Bi2Te2S (#166), ultrathin sheet, 3L by LDA -> cleaving energy 0.27 J/m^2
AuLi2Mg3 (#164) by SevenNet-0 (machine-learned potential) -> heat of formation -0.32 eV atom⁻¹
(11-20) hexagonal CdS surface, t_film = 8.4 Å by PBE -> EA 4.29 eV [experimental value: CdS (P63mc): electron affinity = 4.5 eV (approximate value)]
Ge3Si3N8 (#5), antimony substitutional on germanium (site 1 of 2), sublattice concentration 1/6 by PBEsol -> a 9.438 Å, b-axis lattice constant 6.751 Å, length of lattice vector c 6.568 Å, mean dopant–neighbour distance over the 4 closest atoms 2.058 Å, per-atom volume change ΔV/V_0 3.394 %
FeCo (#166), nickel substitutional on iron, sublattice concentration 1/16 by PBEsol -> density of states within about 0.4 eV of the Fermi energy 1.154 states/eV per atom, spin polarization near E_F -39.79 %, total spin magnetic moment of the cell 63.93 Bohr magnetons, largest single-site spin moment (m_max) 2.459 Bohr magnetons
IrRuO4 (#113) by LDA -> density of states within about 0.4 eV of the Fermi energy 0.492 states/eV per atom
SnGe4SeTe4 (#8), neutral antisite tin on the germanium sublattice (site 1 of 4), supercell of 30 atoms by LDA -> calculated widest band gap in the vicinity of the Fermi level 0.511 eV, calculated energy gap between occupied and unoccupied states 0.511 eV
(11-20) SiC2 surface (#164), t_film = 4.4 Å by PET-MAD-S 1.6 (machine-learned potential) -> surface energy σ 2.13 J/m^2